DFT results

* Mg3Pt2Rh (space group P4/mmm, #123): MS-B86bl average volume per atom 15 Å³/atom